Calculated properties

| Formula | Case | Functional | Remark | Energy of the transition state with respect to the neutral site plus free H$_{2}$O [eV] |
|---|---|---|---|---|
| a regular Hf-O bond near the interface of HfO2 on Si(001) | 1.7 Å into the amorphous HfO2 from interface 1, the upper (001) face of Si against HfO2, total charge 0, reaction: among the atoms of Hf-O + H2O, a step that breaks Si-O, Hf-O and O-H and forms Si-O, Si-O and O-H | RPBE | one path at one site in one model; a more direct path may be much lower; more than one step, with one saddle converged; not checked against measurements | 2.47 |